Computed values

gamma-MnO₂ [C2/m], (001) facet, 10.5 Å thick layer by LDA (remark: not the ground state) => ionization potential 6.95 eV
monoclinic SnRhTe [P2₁/c], (110) facet, 8.8 Å thick layer by HISS+SOC (remark: doubtful: it includes the strain energy of another functional's geometry) => surface energy 1.19 J/m2
cubic BiAuCa₂ [Fm3̄m], (110) facet, 5.3 Å thick layer by vdW-DF2 => ionization potential 3.67 eV
rhombohedral Sr₄S₃ [R3̄m] by PBEsol => formation energy -1.86 eV/atom